First-principles data

formula	symmetry	method	result
ordered W0.5Mo0.5Se1.5Te0.5	C2/m	SevenNet-l3i5+D3(BJ) (machine-learned potential)	Voigt–Reuss–Hill shear modulus 20.53 GPa; Young's modulus (Voigt–Reuss–Hill average) 54.31 GPa; ν (Hill average) 0.323
ordered AgAl0.75Ga0.25SeTe	C2	PET-OMat-S+D3(BJ) (machine-learned potential)	Voigt–Reuss–Hill shear modulus 13.44 GPa; Young's modulus (Voigt–Reuss–Hill average) 37.01 GPa; frequency of the highest optical mode at Γ in the computed cell 354.5 cm^-1; mixing enthalpy with respect to I212121 AgAlSeTe and I212121 AgGaSeTe 0.159 meV/atom